Simulation summary

An N atom (in C6H17HfN2; bonded to 2 C and Hf, and to Hf of the surface) of the adsorbed product of the step O-Hf(NEtMe)3* → O-HfH(NEtMe)2* + MeN=CHMe (earlier: Hf(NEtMe)4 binds at O-H and loses NEtMe as HNEtMe) on hydroxylated monoclinic HfO2 (-111) facet with 2.3 terminal OH and 2.3 μ-OH groups per nm² (coverage 0.76 × 10¹⁴ cm⁻²) was studied in r2SCAN on r2SCAN+rVV10 geometries (remark: the product may have lower forms), where its Bader effective charge of nitrogen in the ground state equals -1.30 e, its final-state Bader charge of N, including the core-hole charge equals -1.21 e and its change in adsorbate Bader electron population from the ground state to the core-hole state (overestimates electron transfer) equals 0.22.
A surface N atom (bonded to 2 H and Si, and to Zn of the adsorbate; level with the adsorbate-free surface's top heavy atom) beside intact adsorbed ZnMe2 on β-Si3N4(0001) termination carrying 6.0 NH2 + 6.0 NH per nm² (coverage 0.67 × 10¹⁴ cm⁻²) was studied in r2SCAN on r2SCAN+rVV10 geometries, where its Bader effective charge of nitrogen in the ground state equals -1.60 e and its final-state Bader charge of N, including the core-hole charge equals -1.45 e.
F on O's site next to N on O's site in Si2N2O (Cmc21) (charge 0) was studied in r2SCAN, where its Bader partial charge q on one nitrogen atom lying 1.6 Å from the defect center equals -2.23 e, its average Bader charge of 2 Si atoms 2.1 Å from the defect center equals 3.10 e, its average Bader charge of 2 N atoms 2.3 Å from the defect center equals -2.30 e, its average Bader charge of 2 Si atoms 2.3 Å from the defect center equals 3.08 e, its average Bader charge of 2 N atoms 2.6 Å from the defect center equals -2.30 e and its average Bader charge of 2 N atoms 3.4 Å from the defect center equals -2.31 e.
Within r2SCAN on r2SCAN+rVV10 geometries, a surface N atom (bonded to 5 Ti, and to Mo of the adsorbate; 0.1 Å above the adsorbate-free surface's top heavy atom) beside intact adsorbed MoCl5 on clean (100)-oriented TiN surface (coverage 0.86 × 10¹⁴ cm⁻²) (remark: may be in another magnetic state) is found to have a Bader effective charge of nitrogen in the ground state of -1.81 e.
An N atom (bonded to 2 C and In, and to Zn of the surface) of intact adsorbed In(NMe2)3 on clean amorphous InGaZnO4 (coverage 0.86 × 10¹⁴ cm⁻²) was studied in r2SCAN on r2SCAN+rVV10 geometries (remark: one small patch, and a learned potential made the glass), where its Bader effective charge of nitrogen in the ground state equals -1.22 e, its final-state Bader charge of N, including the core-hole charge equals -1.19 e and its change in adsorbate Bader electron population from the ground state to the core-hole state (overestimates electron transfer) equals 0.28.
Within r2SCAN on r2SCAN+rVV10 geometries, an N atom (bonded to 2 C and Hf, and to Mo of the surface; one of 2 alike) of intact adsorbed HfCp(NMe2)3 on Mo(110), with half a layer of O in threefold hollows (2×1) (coverage 0.89 per nm²) (remark: at best metastable, as a reacted form is lower) is found to have a Bader effective charge of nitrogen in the ground state of -1.23 e, a final-state Bader charge of N, including the core-hole charge of -1.19 e, a change in adsorbate Bader electron population from the ground state to the core-hole state (overestimates electron transfer) of 0.49 and a spread of the N 1s initial-state shifts across like atoms (highest minus lowest) of 0.23 eV.
Within r2SCAN on r2SCAN+rVV10 geometries, an N atom (in a molecule with no bond to the surface; bonded to H and 2 C; accepting an H bond from O) of intact adsorbed HNMe2 on a-SiO2 (4.1 OH/nm²) (coverage 0.69 × 10¹⁴ cm⁻²) (remark: one small patch, and a learned potential made the glass; the surface is metastable, as it has a lower form; at best metastable, as a reacted form is lower) is found to have a Bader effective charge of nitrogen in the ground state of -1.15 e, a final-state Bader charge of N, including the core-hole charge of -1.16 e and a change in adsorbate Bader electron population from the ground state to the core-hole state (overestimates electron transfer) of 0.12.
Within r2SCAN, C on N's site next to a vacancy of N in BN (F-43m) (charge 0) is found to have an average Bader charge of 2 N atoms 2.8 Å from the defect center of -2.21 e, an average Bader charge of 2 N atoms 3.3 Å from the defect center of -2.21 e, an average Bader charge of 2 N atoms 3.4 Å from the defect center of -2.21 e and a Bader partial charge q on one nitrogen atom lying 3.8 Å from the defect center of -2.21 e.
The (As_N + As_N) complex in GaN (charge 0, atom: N with 4 Ga at 1.91 to 1.95 Å, 3.4 Å from the defect) was studied in r2SCAN, where its ground-state partial charge on nitrogen from Bader analysis equals -1.61 e and its shift in the QTAIM atomic charge of N from its value in the defect-free crystal equals 0.00 e.
An N atom (in C2H6N; bonded to 2 C, and to 2 Ru of the surface) of the adsorbed product of the step SiMe3(NMe2) → SiMe3* + NMe2* on Ru(0001), with a quarter layer of O in hcp hollows (2×2) (coverage 0.99 per nm²) was studied in r2SCAN on r2SCAN+rVV10 geometries (remark: the product may have lower forms), where its Bader effective charge of nitrogen in the ground state equals -1.04 e, its final-state Bader charge of N, including the core-hole charge equals -1.12 e and its change in adsorbate Bader electron population from the ground state to the core-hole state (overestimates electron transfer) equals 0.68.
Within r2SCAN on r2SCAN+rVV10 geometries, an N atom (bonded to 2 C and Si, and to Al of the surface) of intact adsorbed SiMe3(NMe2) on clean (10-10)-oriented AlN surface (coverage 1.08 × 10¹⁴ cm⁻²) (remark: at best metastable, as a reacted form is lower) is found to have a Bader effective charge of nitrogen in the ground state of -1.56 e, a final-state Bader charge of N, including the core-hole charge of -1.36 e and a change in adsorbate Bader electron population from the ground state to the core-hole state (overestimates electron transfer) of 0.15.
An N atom (bonded to O and N, and to Rh of the surface) of intact adsorbed N2O on pristine Rh(111) (coverage 1.01 × 10¹⁴ cm⁻²) was studied in r2SCAN on r2SCAN+rVV10 geometries (remark: at best metastable, as a reacted form is lower), where its Bader effective charge of nitrogen in the ground state equals 0.20 e, its final-state Bader charge of N, including the core-hole charge equals -0.26 e and its change in adsorbate Bader electron population from the ground state to the core-hole state (overestimates electron transfer) equals 1.02.
An N atom (bonded to 3 C; one of 2 alike) of intact adsorbed 1,3-dimethylimidazol-2-ylidene on Si(100)-(2×1), with one Cl on each dimer atom (coverage 0.85 per nm²) was studied in r2SCAN on r2SCAN+rVV10 geometries (remark: a bond of the surface opens; less sure, as electrons probably drifted into a level that the hole pulls down), where its final-state Bader charge of N, including the core-hole charge equals -1.21 e and its change in adsorbate Bader electron population from the ground state to the core-hole state (overestimates electron transfer) equals 0.31.
An N atom (bonded to 2 H, and to 2 Ta of the surface) of intact adsorbed NH2 on bare cubic TaN(100), distorted (coverage 0.65 per nm²) was studied in r2SCAN on r2SCAN+rVV10 geometries (remark: the thin slab distorts; the surface is metastable, as it has a lower form), where its Bader effective charge of nitrogen in the ground state equals -1.35 e, its final-state Bader charge of N, including the core-hole charge equals -1.32 e and its change in adsorbate Bader electron population from the ground state to the core-hole state (overestimates electron transfer) equals 0.48.
An N atom (bonded to 2 H and C, and to Ru of the surface) of intact adsorbed aniline on clean (110)-oriented RuAl surface (coverage 1.00 × 10¹⁴ cm⁻²) was studied in r2SCAN on r2SCAN+rVV10 geometries, where its Bader effective charge of nitrogen in the ground state equals -1.21 e, its final-state Bader charge of N, including the core-hole charge equals -1.28 e and its change in adsorbate Bader electron population from the ground state to the core-hole state (overestimates electron transfer) equals 0.63.
An N atom (bonded to 3 C and Al) of intact adsorbed AlH3(NMe3) on clean (110)-oriented NiAl surface (coverage 1.08 × 10¹⁴ cm⁻²) was studied in r2SCAN on r2SCAN+rVV10 geometries (remark: the hole is probably overscreened in this small cell), where its final-state Bader charge of N, including the core-hole charge equals -1.20 e and its change in adsorbate Bader electron population from the ground state to the core-hole state (overestimates electron transfer) equals 0.46.
An N atom (bonded to N) of intact adsorbed N2 on p(2×2)-O/Ir(111) (0.25 ML, fcc hollow) (coverage 0.98 × 10¹⁴ cm⁻²) was studied in r2SCAN on r2SCAN+rVV10 geometries, where its Bader effective charge of nitrogen in the ground state equals 0.38 e, its final-state Bader charge of N, including the core-hole charge equals -0.56 e and its change in adsorbate Bader electron population from the ground state to the core-hole state (overestimates electron transfer) equals 0.95.
An N atom (in C4H12N2Sn; bonded to 2 C and Sn, and to W of the surface) of reacted Sn(NMe2)4 (split into C4H12N2Sn (on W) and 2 × C2H6N (on W)) on bare W(110) (coverage 0.88 per nm²) was studied in r2SCAN on r2SCAN+rVV10 geometries (remark: other products may be lower), where its Bader effective charge of nitrogen in the ground state equals -1.27 e, its final-state Bader charge of N, including the core-hole charge equals -1.21 e and its change in adsorbate Bader electron population from the ground state to the core-hole state (overestimates electron transfer) equals 0.67.
An N atom (bonded to 2 C and Si, and to Al of the surface) of intact adsorbed SiH3(NiPr2) on pristine α-Al2O3(0001) (coverage 0.73 × 10¹⁴ cm⁻²) was studied in r2SCAN on r2SCAN+rVV10 geometries (remark: at best metastable, as a reacted form is lower), where its Bader effective charge of nitrogen in the ground state equals -1.56 e, its final-state Bader charge of N, including the core-hole charge equals -1.36 e and its change in adsorbate Bader electron population from the ground state to the core-hole state (overestimates electron transfer) equals 0.12.
An N atom (bonded to N and O, and to Si of the surface) of intact adsorbed N2O on clean NiSi(010) (Pnma setting, b the shortest axis) (coverage 0.89 × 10¹⁴ cm⁻²) was studied in r2SCAN on r2SCAN+rVV10 geometries (remark: the thin slab distorts; the surface is metastable, as it has a lower form; at best metastable, as a reacted form is lower; a bond of the surface opens), where its Bader effective charge of nitrogen in the ground state equals -0.39 e, its final-state Bader charge of N, including the core-hole charge equals -0.57 e and its change in adsorbate Bader electron population from the ground state to the core-hole state (overestimates electron transfer) equals 0.85.